Calculated properties

Task: estimate the r²SCAN result for Sr3Au4In7 (space group C2/m).
Answer: elastic modulus c11 101 GPa, elastic modulus c12 40.0 GPa, elastic modulus c13 37.3 GPa, elastic modulus c22 97.6 GPa, elastic modulus c23 49.6 GPa and elastic modulus c33 86.4 GPa

Q: What does r²SCAN give for Ta2V4Zn3N3 (space group C2/c)?
A: The DOS at EF is 0.46 per eV per atom.

Q: What does r²SCAN+rVV10 give for Cs2Rb3KH6 (space group C2/m)?
A: The average volume of cesium atoms by Bader partitioning is 41.0 Å³, the average volume of rubidium atoms by Bader partitioning is 31.9 Å³, the average volume of potassium atoms by Bader partitioning is 25.4 Å³ and the average volume of hydrogen atoms by Bader partitioning is 20.7 Å³.

Task: estimate the r²SCAN result for CaY2S4 (space group Pnma).
Answer: pressure derivative of the band gap -46.0 meV/GPa, calculated derivative of the band gap with respect to ln V 3.05 eV, calculated derivative of the smallest direct gap with respect to ln V 3.05 eV and hydrostatic bulk modulus 66.3 GPa

Task: estimate the r²SCAN result for Pd5ZnAl6 (space group P2/m).
Answer: elastic modulus c46 0.2 GPa

Q: What does r²SCAN give for AgPdCl2F4 (space group P-1)?
A: The ωp is 1.12 eV, the RMS Fermi velocity is 1.71 ×10⁵ m/s, the product of electrical resistivity ρ and carrier mean free path λ is 71.3 ×10⁻¹⁶ Ω m², the smallest principal plasma frequency is 0.75 eV, the maximum plasma frequency is 1.54 eV and the electrical resistivity times electron mean free path (ρ·λ) for transport along the best axis is 42.5 ×10⁻¹⁶ Ω m².

Task: estimate the r²SCAN result for VRh3Pt2 (space group Cmmm).
Answer: bare Drude plasma energy 5.02 eV, lowest of the three principal unscreened plasma energies 3.79 eV, negative of the ratio of the real to the imaginary part of the permittivity at 633 nm 0.66, solar absorptance of an opaque sample 24 %, visible transmittance T_vis at a film thickness of 10 nm 10 % and width of the photon-energy range with hyperbolic dispersion 0.00 eV

Task: estimate the r²SCAN shifted to the HSE06 gap result for BaSnGeO5 (space group C2/c).
Answer: long-wavelength limit of the optical refractive index n∞ 1.84, electronic dielectric constant 3.39, index of refraction n for 589 nm light 1.87, static electronic birefringence 0.041, birefringence at a wavelength of 589 nm 0.042 and Abbe coefficient 40

Task: estimate the r²SCAN result for NbNi4Au (space group F-43m).
Answer: D(EF) with spin-orbit interaction 0.62 per eV per atom

Q: What does r²SCAN give for GaTa2F11 (space group Ibam)?
A: The hull distance is 58 meV per atom, the E_coh is 5.22 eV/atom, the crystal density is 4.50 g cm⁻³ and the formation enthalpy with spin-orbit coupling is -3.189 eV/atom.

Task: estimate the r²SCAN result for Ca3Th2UN6 (space group C2/m).
Answer: Ca 3d projected DOS at the Fermi level (states/eV per Ca atom) 0.35, Th 6d projected DOS at the Fermi level (states/eV per Th atom) 0.53, Th 5f projected DOS at the Fermi level (states/eV per Th atom) 0.088, U 6d projected DOS at the Fermi level (states/eV per U atom) 0.15, U 5f projected DOS at the Fermi level (states/eV per U atom) 1.24 and N 2p projected DOS at the Fermi level (states/eV per N atom) 0.033

Q: What does r²SCAN+U give for Fe2(SeO4)3 (space group P2_1/c)?
A: The average volume of iron atoms by Bader partitioning is 7.6 Å³, the average volume of selenium atoms by Bader partitioning is 8.1 Å³ and the average volume of oxygen atoms by Bader partitioning is 15.7 Å³.

Task: estimate the r²SCAN + spin-orbit coupling result for YAuOTe (space group Cmme).
Answer: spin-orbit-induced spin splitting in the valence band 0.00 meV, α (VB spin splitting) 0.00 eV Å, CB spin splitting 0.00 meV and conduction-band spin-splitting coefficient α 0.00 eV Å

Task: estimate the r²SCAN result for NaPt2Ga2 (space group P4/mbm).
Answer: Pt–Ga nearest-neighbor distance 2.59 angstrom and shortest Na–Na bond length 2.77 angstrom

Q: What does r²SCAN+rVV10 give for Mn2B2C10O11Br2 (space group C2/c)?
A: The C–O nearest-neighbor distance is 1.14 angstrom, the B–O nearest-neighbor distance is 1.34 angstrom, the Mn–C nearest-neighbor distance is 1.83 angstrom and the B–Br nearest-neighbor distance is 1.98 angstrom.

Q: What does r²SCAN+rVV10 give for HgCdTeSe (space group R3m)?
A: The imaginary part of the interband dielectric function at 0.5 eV is 2.2, the imaginary part of the interband dielectric function at 0.75 eV is 2.2, the imaginary part of the interband dielectric function at 1 eV is 2.2, the imaginary part of the interband dielectric function at 1.25 eV is 2.2, the imaginary part of the interband dielectric function at 1.5 eV is 2.4 and the imaginary part of the interband dielectric function at 2 eV is 4.1.